Calculations on an O atom (bonded to 1 Ga and 2 Zn; 2.75 Å from the defect) at an O vacancy holding one H (charge +1; as H on metal; the missing O was bonded to 2 In and 1 Zn; nearest metals In at 1.9 Å, In at 2.0 Å, In at 3.2 Å, Zn at 3.4 Å and In at 3.4 Å) in low-density amorphous InGaZnO4 (5.53 g/cm³) with HSE06 on r²SCAN geometries (remark: such values missed their lab check; a learned potential made the glass; includes a lasting rearrangement of the glass) yield a ¹⁷O quadrupole coupling C_Q (eQV_zz/h) of 4.45 MHz.